Compound	Symmetry	System	Functional	Remark	Result
cubic perovskite CaVO3	-	same cell size and shape as SrVO3	AM05+U	-	calculated band gap 0.00 eV
NbRhCoCu	No. 216	-	PBEsol	-	elastic constant C44 115.7 GPa; Poisson's ratio (Hill average) 0.423
Ta2Pt2AlIn	No. 115	-	r²SCAN	-	elastic constant C33 267.8 GPa; elastic constant C44 93.74 GPa; Poisson's ratio (Hill average) 0.306; longitudinal speed of sound in a polycrystal 4.748 km/s; transverse speed of sound in a polycrystal 2.510 km/s; elastic Debye temperature 312.0 K
VCoGe	No. 216	-	PBEsol	-	calculated band gap 0.68 eV
TiCo2As2	P-3m1	+1.5% uniaxial strain along [1-100]	PBEsol	-	volume 14.3 Å³ per atom
HfTe3	Cmcm	-	rev-vdW-DF2	-	density of states within about 0.2 eV of the Fermi level 0.305 states/eV per atom
Ba2FeTaO6	P4/mmm	-	mBEEF	not the ground state; doubtful: the k-mesh, or the interpolation on it, may be too coarse	net magnetic moment 0.47 μB per atom
YCr4C4	No. 87	-	vdW-DF2	doubtful	net magnetic moment 0.04 μB per atom
W7Si	No. 69	-	r²SCAN	-	formation energy 0.08 eV per atom
MnFe2	No. 69	(001) biaxial strain, ε_∥ = +1.6%, ε_⊥ = 0	PBEsol	-	calculated band gap 0.00 eV
ordered Hf0.25Zr0.75P	No. 164	-	r²SCAN	-	density of states within about 0.4 eV of the Fermi level 0.297 states/eV per atom
RbAlSe2O8	P-3m1	at 4 GPa	HSE06+BSE	-	binding energy of the lowest direct exciton 1.544 eV; refractive index at 589 nm with excitons 1.728
Cs4HfO4	No. 12	-	r²SCAN	-	mean electron effective mass 0.97 electron masses
K3AlP2	No. 15	-	r²SCAN	-	mean distance from the Al site to its 2 nearest neighbours 2.171 Å
ordered GaSe0.25S0.75	No. 12	C2/m ordered phase, 50% dissimilar pairs	MACE-MPA-0+D3(BJ) (machine-learned potential)	-	bulk modulus 37 GPa
Ag2HgSnSe4	Pmn21	+1% uniaxial strain along [001]	MACE-MPA-0 (machine-learned potential)	-	energy relative to the unstrained cell 0.459 meV/atom; uniaxial stress, positive in tension 0.504 GPa
Ta3TiC2Si2	No. 156	-	PET-OMat-S (machine-learned potential)	-	lowest optical phonon at the zone centre (negative if imaginary) 77.19 cm⁻¹
TaPt6Ga	No. 123	-	optB88-vdW	-	volume 15.8 Å³ per atom
W2MoSiC4	No. 156	biaxially strained by -3% in the (0001) plane	PBEsol	-	volume 11.5 Å³ per atom
SrMnSn3	No. 221	-	PBEsol	not the ground state	bulk modulus 51 GPa
COSe	No. 160	biaxially strained by +4.5% in the (10-10) plane	rVV10	without LO-TO splitting	highest zone-center phonon frequency 1915 cm⁻¹
CoNi4Si10	C2/m	-	PBEsol	-	volume 12.8 Å³ per atom
Mg2TiSiN4	No. 26	-	PBEsol	doubtful	hole mass (harmonic mean over directions) 1.180 m_e
Sn2ZrPbO6	No. 99	-	QSGW	-	calculated band gap 3.60 eV